DFT results

ordered BeBr₁.₅Cl₀.₅ (P1, #1) was studied in DFT-LDA, where its atomic volume equals 23.5 Å^3/atom.

Hf₂TiN (P6₃/mmc, #194) was studied in r2SCAN+rVV10, where its heat of formation equals -0.98 eV/atom.

Ca2ZnO2Br2 (C2/m) was studied in r2SCAN+D3(BJ)-ATM, where its atomic volume equals 19.2 Å^3/atom.

Within DFT (PBEsol), kesterite Cu₂ZnSnSe₄ (ε_biax = -2% in the (001) plane) is found to have a lowest optical phonon frequency at Γ (imaginary shown as negative) of 58.44 cm⁻¹, a lattice thermal conductivity (κ_xx + κ_yy + κ_zz)/3 at 300 K of 7.637 W/m-K, a κ_ph(300 K) perpendicular to the c axis of 7.544 W/m-K, a κ_ph ∥ c at 300 K of 7.823 W/m-K and a κ_l,avg (300 K, no isotope scattering) of 7.766 W/m-K. Measurements on unstrained Cu2ZnSnSe4 (I-4) find a thermal conductivity of 3.2 W/(m K).